When an O atom (in C6H20HfN3O3Zr; bonded to Hf and Zr) of the adsorbed product of the step Hf-O-H* + Zr(NMe2)4 → Hf-O-Zr(NMe2)3* + HNMe2 (earlier: HfCl4 binds at O-H and loses Cl as HCl, then H2O replaces the grafted group's Cl with OH, releasing HCl (three times)) on low-cristobalite SiO<sub>2</sub> (101) facet terminated by single silanols at 4.9/nm² (at a coverage of 0.61/nm²) is calculated with r2SCAN on r2SCAN+rVV10 geometries (remark: the product may have lower forms), the atoms-in-molecules (AIM) charge on O in the ground state is -1.24 e, the final-state partial charge on O from Bader analysis, including the charge of the core hole is -0.74 e and the Bader electrons gained by the adsorbate upon core-hole creation (overestimates the charge transfer) is 0.15.
When the oxygen self-interstitial adjacent to a titanium-on-hafnium substitution in m-HfO<sub>2</sub> (q = -2, 3-fold coordinated O site, host O–Hf bond lengths 2.04–2.14 Å) is calculated with r²SCAN, the O QTAIM charge (single atom, 4.2 Å from the defect centre, higher-valued of 2 site types there) is -1.23 e, the Bader partial charge q on one oxygen atom lying 4.5 Å from the defect center is -1.21 e, the Bader partial charge q on one hafnium atom lying 4.5 Å from the defect center is 2.65 e, the Bader partial charge q on one oxygen atom lying 5.3 Å from the defect center is -1.33 e and the Bader partial charge q on one oxygen atom lying 5.6 Å from the defect center is -1.33 e.